DFT results

| formula | space group | theory | result |
|---|---|---|---|
| Na2BeSe2 | Ibam | r2SCAN shifted to the HSE06 gap | refractive index at 589 nm for light polarized along a 2.18; refractive index at 589 nm for light polarized along b 2.17; RI at 589 nm (along c) 2.25 |
| Pt3V2S8 | #55 | r2SCAN shifted to the HSE06 gap | refractive index at 589 nm for light polarized along a 3.89; refractive index at 589 nm for light polarized along b 3.64; RI at 589 nm (along c) 4.04 |
| AgCu2F8 | I222 | r2SCAN shifted to the HSE06 gap | refractive index at 589 nm for light polarized along a 2.94; refractive index at 589 nm for light polarized along b 2.00; RI at 589 nm (along c) 2.59 |
| YScTe3 | #11 | r2SCAN+rVV10 shifted to the HSE06 gap | refractive index at 589 nm for light polarized along b 3.49; refractive index at 589 nm normal to the ab plane 3.46; refractive index at 589 nm for light polarized along a 3.50 |
| AcTeI | #59 | r2SCAN+rVV10 shifted to the HSE06 gap | refractive index at 589 nm for light polarized along a 2.43; refractive index at 589 nm for light polarized along b 2.58; RI at 589 nm (along c) 2.35 |
| BaAu2P4 | Fddd | r2SCAN shifted to the HSE06 gap | refractive index at 589 nm for light polarized along a 4.37; refractive index at 589 nm for light polarized along b 4.58; RI at 589 nm (along c) 3.65 |
| ThHfN2Te | #11 | r2SCAN shifted to the HSE06 gap | n(589 nm) at 12° from the a axis 2.92; refractive index at 589 nm for light polarized along b 3.01; n at 589 nm along the indicatrix axis 11° from the crystallographic c axis 3.17 |
| Ca2CdSnBr8 | P2/m | r2SCAN+rVV10 shifted to the HSE06 gap | n(589 nm) at 39° from the a axis 2.02; n at 589 nm along the indicatrix axis 39° from the crystallographic c axis 2.06; refractive index at 589 nm for light polarized along b 2.08 |
| RbK2LiPb4 | #63 | r2SCAN shifted to the HSE06 gap+SOC | refractive index at 589 nm for light polarized along a 2.65; refractive index at 589 nm for light polarized along b 3.52; RI at 589 nm (along c) 3.01 |
| BaUMoO6 | C2/c | r2SCAN+U shifted to the HSE06 gap | n at 589 nm along the indicatrix axis 9° from the crystallographic c axis 1.99; refractive index at 589 nm for light polarized along b 2.33; n(589 nm) nearly ⊥ bc 2.46 |
| TiGe2F8 | #12 | r2SCAN+U+rVV10 shifted to the HSE06 gap | refractive index at 589 nm approximately along c* 1.72; n(589 nm) at 6° from the a axis 1.79; refractive index at 589 nm for light polarized along b 1.81 |
| Pb3(B3O7)(NO3) | #62 | r2SCAN shifted to the HSE06 gap | refractive index at 589 nm for light polarized along a 1.83; refractive index at 589 nm for light polarized along b 1.97; RI at 589 nm (along c) 1.97 |
| SrMgSe2 | #166 | r2SCAN+rVV10 shifted to the HSE06 gap | ordinary index no at 589 nm (E ⊥ c) 2.45; RI at 589 nm (along c) 2.48 |
| Ca2LaGeS4Cl3 | Cmc21 | r2SCAN shifted to the HSE06 gap | refractive index at 589 nm for light polarized along a 2.20; refractive index at 589 nm for light polarized along b 2.22; RI at 589 nm (along c) 2.25 |
| Na3LuBr6 | #163 | r2SCAN+rVV10 shifted to the HSE06 gap | ordinary index no at 589 nm (E ⊥ c) 1.79; RI at 589 nm (along c) 1.80 |
| Rb2AgAlAs2 | #72 | r2SCAN+rVV10 shifted to the HSE06 gap | refractive index at 589 nm for light polarized along a 3.36; refractive index at 589 nm for light polarized along b 3.09; RI at 589 nm (along c) 3.35 |
| Ge(SeO3)2 | P21/c | r2SCAN shifted to the HSE06 gap | refractive index at 589 nm for light polarized along b 1.83; refractive index at 589 nm approximately along c* 1.84; n(589 nm) at 6° from the a axis 1.92 |
| La2TiPdAs2O2 | #115 | r2SCAN shifted to the HSE06 gap | ordinary index no at 589 nm (E ⊥ c) 3.09; RI at 589 nm (along c) 2.90 |
| BaNiNpO6 | #5 | r2SCAN+U shifted to the HSE06 gap | n at 589 nm along the indicatrix axis 14° from the crystallographic c axis 2.15; n(589 nm) at 16° from the a axis 2.43; refractive index at 589 nm in a direction 3° from the b axis 2.46 |
| C17H15ClO5 | #2 | r2SCAN+rVV10 shifted to the HSE06 gap | refractive index at 589 nm in a direction 41° from the b axis 1.65; refractive index at 589 nm for light polarized along a 1.76; n at 589 nm along the indicatrix axis 40° from the crystallographic c axis 2.09 |
| RaAtF | #129 | r2SCAN+rVV10 shifted to the HSE06 gap | ordinary index no at 589 nm (E ⊥ c) 2.07; RI at 589 nm (along c) 2.06 |
| Rb3DyHo2S6 | #12 | r2SCAN+rVV10 shifted to the HSE06 gap | refractive index at 589 nm normal to the ab plane 2.17; refractive index at 589 nm for light polarized along b 2.28; refractive index at 589 nm for light polarized along a 2.28 |
| C10H15N3O2 | P2/c | r2SCAN+rVV10 shifted to the HSE06 gap | n(589 nm) at 48° from the a axis 1.54; refractive index at 589 nm for light polarized along b 2.03; n at 589 nm along the indicatrix axis 34° from the crystallographic c axis 2.40 |
| Li3Ca2IrO6 | #12 | r2SCAN shifted to the HSE06 gap | n(589 nm) at 36° from the a axis 0.83; refractive index at 589 nm in a direction 44° from the b axis 1.36; refractive index at 589 nm in a direction 46° from the b axis 1.67 |